Computed values

Crystal; Symmetry; System; Functional; Remark; Result
Sn2Cu4Sr; No. 140; -; PBEsol+SOC; -; near-Fermi-level density of states (DOS, window half-width ≈ 0.4 eV) 0.287 states/eV per atom
PbSi3; P3m1; -; DFT-HSE06; -; near-Fermi-level density of states (DOS, window half-width ≈ 0.4 eV) 0.126 states/eV per atom
RuTiSi; No. 62; -; DFT (LDA); -; near-Fermi-level density of states (DOS, window half-width ≈ 0.4 eV) 0.598 states/eV per atom
Ir2Ni2Cu2AlGa5; I4mm; at 8 GPa; DFT-r2SCAN; -; near-Fermi-level density of states (DOS, window half-width ≈ 0.4 eV) 0.267 states/eV per atom
Nb6C5N; No. 162; -; DFT (LDA); -; near-Fermi-level density of states (DOS, window half-width ≈ 0.4 eV) 0.440 states/eV per atom
Cd3Dy; I4/mmm; -; v2-sregTM; -; near-Fermi-level density of states (DOS, window half-width ≈ 0.4 eV) 0.932 states/eV per atom
MoNbSeTe3; No. 187; -; DFT (LDA); -; near-Fermi-level density of states (DOS, window half-width ≈ 0.4 eV) 0.541 states/eV per atom
SbTeSe4; No. 12; C2/m-ordered; rev-vdW-DF2; -; "near-Fermi-level density of states (DOS, window half-width ≈ 0.4 eV) 0.385 states/eV per atom; energy relative to the ordered C2/c structure 0.435 meV per atom"
PtCo3Ga4; R3; spins ferromagnetic; DFT-r2SCAN; -; "near-Fermi-level density of states (DOS, window half-width ≈ 0.4 eV) 0.577 states/eV per atom; DOS spin polarization near EF -46.10 %; maximum site-projected spin moment 1.132 μ_B"
IrMn2O4; No. 65; -; DFT-PBEsol; -; "near-Fermi-level density of states (DOS, window half-width ≈ 0.4 eV) 0.284 states/eV per atom; DOS spin polarization near EF 62.25 %; maximum site-projected spin moment 3.794 μ_B"
Ba3Fe2CuO8; Pmmm; -; DFT-PBEsol; -; "near-Fermi-level density of states (DOS, window half-width ≈ 0.4 eV) 0.254 states/eV per atom; DOS spin polarization near EF -27.08 %; maximum site-projected spin moment 2.836 μ_B"
Sn3W2S2Se8; No. 156; -; DFT (LDA); -; near-Fermi-level density of states (DOS, window half-width ≈ 0.4 eV) 0.304 states/eV per atom
ordered TaSnS3.5Se0.5; No. 156; -; rVV10; -; "near-Fermi-level density of states (DOS, window half-width ≈ 0.4 eV) 0.349 states/eV per atom; Hill shear modulus 24.01 GPa; Young's modulus (Voigt–Reuss–Hill average) 60.31 GPa; stiffness matrix element C11 129.3 GPa; stiffness matrix element C12 36.22 GPa; stiffness matrix element C13 14.87 GPa"
ZnPdLa; No. 62; [001] axis strained by +2%, remaining dimensions unchanged; r²SCAN+SOC; -; near-Fermi-level density of states (DOS, window half-width ≈ 0.4 eV) 0.627 states/eV per atom
Mo3NbS3Se5; No. 156; pressure: 1 GPa; HSE06+D3(BJ); -; near-Fermi-level density of states (DOS, window half-width ≈ 0.4 eV) 0.162 states/eV per atom
Pd2AuCuSn4; P-31m; -; DFT-PBEsol; -; "near-Fermi-level density of states (DOS, window half-width ≈ 0.4 eV) 0.377 states/eV per atom; highest phonon frequency at q = 0 for the cell used in the calculation 221.4 cm-1; energy relative to the ordered P-3m1 structure 9.985 meV per atom"
W4Se6TeS; P1; -; r²SCAN+D3(BJ); -; near-Fermi-level density of states (DOS, window half-width ≈ 0.4 eV) 0.213 states/eV per atom
Mn3NP; Cmcm; spins ferromagnetic; HSE12; -; "near-Fermi-level density of states (DOS, window half-width ≈ 0.4 eV) 0.183 states/eV per atom; DOS spin polarization near EF 76.33 %; maximum site-projected spin moment 4.238 μ_B"
Zr3AgC2; No. 194; with the lattice vectors of CdZr3C2; DFT-PBEsol; -; near-Fermi-level density of states (DOS, window half-width ≈ 0.4 eV) 0.538 states/eV per atom
Zn12TaHfY2; No. 187; -; OFR2; -; near-Fermi-level density of states (DOS, window half-width ≈ 0.4 eV) 0.414 states/eV per atom
Ti2WS2Se2Te2; No. 156; -; DFT-r2SCAN; -; near-Fermi-level density of states (DOS, window half-width ≈ 0.4 eV) 0.464 states/eV per atom
Ag6SeO6; R-3; -; DFT-PBEsol; -; near-Fermi-level density of states (DOS, window half-width ≈ 0.4 eV) 0.225 states/eV per atom
Cr2C; No. 70; -4.5% isotropic strain within the (001) plane; DFT-PBEsol; -; "near-Fermi-level density of states (DOS, window half-width ≈ 0.4 eV) 0.733 states/eV per atom; total energy per atom referenced to zero strain 84.65 meV per atom; direction-averaged in-plane stress σip (positive for tension) -36.58 GPa"
PbSnIn2Ag8Sb4; No. 65; -; DFT-PBEsol; doubtful; near-Fermi-level density of states (DOS, window half-width ≈ 0.4 eV) 0.344 states/eV per atom